formula; symmetry; system; measured; method; remark; result
SrPbSb2O4Cl2; Amm2, orthorhombic; -; -; optB86b-vdW; -; ΔE_f -1.9 eV per atom
AlInSi2O7; C2, monoclinic; -; -; vdW-DF-cx; doubtful; directionally averaged hole effective mass (harmonic mean) 2.277 m0
PtPN; P213, cubic; -; -; MS-PBEl; -; PtN2–PtP2 mixing energy (Pa-3 endmembers as reference) -127.6 meV per atom
Pt2B; Pnnm, orthorhombic; -; -; HSE06 hybrid DFT; doubtful: it includes the strain energy of another functional's geometry; ΔE_f -0.4 eV per atom
Na2HgTe2; P21/m; -; -; AM05; doubtful: it includes the strain energy of another functional's geometry; ΔE_f -0.5 eV per atom
ordered AgI0.75Cl0.25; Pm-3m, cubic; -; -; HLE16; -; electron effective mass m* 0.36 m0
Hf3C2N; P-3m1, trigonal; +1.8% shear, axes [0001] and [1-100]; -; SevenNet-0 (machine-learned potential); -; "E_strain 1.829 meV per atom; τ 2.664 GPa"
TaSn; P6/mmm, hexagonal; -; -; DFT (PBEsol); -; ρλ along the c-axis 45.31 10⁻¹⁶ Ω m²
MgZn3Se3Te; P3m1, trigonal; under biaxial strain of +1% in the (11-20) plane; -; HSE06 hybrid DFT; -; calculated band gap 1.4 eV
lanthanum fluoride sulfide (LaSF); P-6m2, hexagonal; -; LaSF (tetragonal, PbFCl type, P4/nmm): optical gap 3.0 eV (diffuse reflectance); B1WC; -; calculated min. direct gap 2.568 eV
ScAsSe3; P21/m, monoclinic; -; -; HSE06 hybrid DFT; -; lowest zone-centre optic mode frequency (negative when imaginary) 30.76 cm-1
Li4AuNI2; Immm, orthorhombic; -; -; HSE06 hybrid DFT; -; ΔE_f -0.8 eV per atom
Ag3Tl2BiO6; C2/m; +1.6% biaxial strain in the (100) plane, other dimensions held; -; r2SCAN meta-GGA; -; "E_strain 6.710 meV per atom; mean in-plane stress σ_∥ (positive = tensile) 3.792 GPa"
Ni7Ge; Fm-3m, cubic; under biaxial strain of +1.2% in the (001) plane; -; r2SCAN+rVV10; -; magnetic moment per atom 0.5 μ_B/atom
ordered Hf0.5Ti0.5Al; P4/mmm, tetragonal; -; -; HISS; -; calculated band gap 0.0 eV
La3AlO; Pm-3m, cubic; +3.38% shear, axes [110] and [001]; -; LDA+SOC; -; DOS within ~0.2 eV of E_F 0.662 states/eV per atom
Cu2ScAlO4; R-3m, rhombohedral; superlattice with 2/2 periodicity; -; PET-MAD-S 1.6 (machine-learned potential); -; volume 11 Å³/atom
Y2AsBi; P4/nmm, tetragonal; -; -; HISS; -; DOS within ~0.2 eV of E_F 0.093 states/eV per atom
ordered MgS0.5Te0.5; R3m, rhombohedral; -; -; DFT (PBEsol); -; ΔE_f -1.1 eV per atom
In4BAs4Sb; R3m, rhombohedral; -; -; HSE06 hybrid DFT; -; DOS within ~0.2 eV of E_F 0.059 states/eV per atom
LiAgS; F-43m, cubic; -; -; HSEsol; without LO-TO splitting; highest-frequency Γ mode without LO–TO splitting 274 cm-1
Al2SnI6; R3, rhombohedral; -; -; rVV10; -; "C33 21.67 GPa; C44 5.10 GPa; highest Gamma-point phonon wavenumber of the calculated cell 436.8 cm-1; Poisson's ratio from the Hill-averaged bulk and shear moduli 0.295"
InGa7Se6S2; P3m1, trigonal; -2% uniaxial deformation along [11-20]; -; MACE-MPA-0+D3(BJ) (machine-learned potential); -; volume 24 Å³/atom
HfPtZn; P-62m, hexagonal; -; -; PET-OMat-S (machine-learned potential); -; bulk modulus K 152 GPa